At the transition-state theory on r²SCAN+rVV10 level, the reaction [C6H6N]* + MoO2Cl2 → Cl* + [C6H6N]MoO2Cl at a full inhibitor layer of aniline (bound by aniline → C6H6N* + ½ H2; 3.9 per nm²), less one molecule per cell, on Mo(110) with a (2×1) overlayer of 0.5 ML O in threefold hollow sites (supercell area 1.82 nm², p_gas = 10 Pa) (remark: not checked against measurements; a lower path may exist; from a constrained structure, not a true saddle; the top may be a constrained point on the way into the layer; with estimated vibrations) shows an activation energy for reaction out of the adsorbed state from the Arrhenius equation at 400 °C of 1.94 eV, a log10 of the prefactor of the reaction from the adsorbed state in s⁻¹ at 400 °C of 13.6, a log10 of the first-order rate constant for reaction of the adsorbed species, in s⁻¹, at 400 °C of -0.9 and a log10 of the reaction probability at 400 °C of -3.5.